Computed values

PbS5Sn4 (space group I4/mmm), -2% uniaxial strain along [001]
functional: GGA-PBEsol
total energy per atom referenced to zero strain: 4.955 meV/atom
applied uniaxial stress (σ > 0 for tension): -3.362 GPa

HfS2Se2Sn (space group P3m1), -1% biaxial strain in the (0001) plane
functional: rev-vdW-DF2
total energy per atom referenced to zero strain: 2.262 meV/atom
average in-plane normal stress (+ tensile, − compressive): -1.469 GPa

Mg7La (space group P4/mmm), -2% biaxial strain in the (001) plane
functional: DFT-LDA
remark: doubtful: it includes the strain energy of another functional's geometry
total energy per atom referenced to zero strain: -0.650 meV/atom

FePt3 (space group P4/mmm), +0.5% biaxial strain in the (001) plane
functional: EAM (force field)
total energy per atom referenced to zero strain: 0.562 meV/atom
average in-plane normal stress (+ tensile, − compressive): 1.289 GPa

Hf3TiW8 (space group R3m), +1.6% uniaxial strain along [0001], other dimensions held
functional: PET-OMat-S (machine-learned potential)
total energy per atom referenced to zero strain: 4.898 meV/atom
applied uniaxial stress (σ > 0 for tension): 5.317 GPa

Pb2SSe (space group R-3m), +1.2% biaxial strain in the (10-10) plane
functional: GGA-PBE
total energy per atom referenced to zero strain: 2.128 meV/atom
average in-plane normal stress (+ tensile, − compressive): 0.988 GPa

Mg2PbS5Sn2 (space group I4/mmm), +2% biaxial strain in the (001) plane, other dimensions held
functional: GGA-PBE
total energy per atom referenced to zero strain: 7.221 meV/atom
average in-plane normal stress (+ tensile, − compressive): 2.448 GPa

Pb7SeTe6 (space group C2/m), -0.8% biaxial strain in the (001) plane
functional: GFN1-xTB (tight binding)
total energy per atom referenced to zero strain: 1.367 meV/atom
average in-plane normal stress (+ tensile, − compressive): -0.917 GPa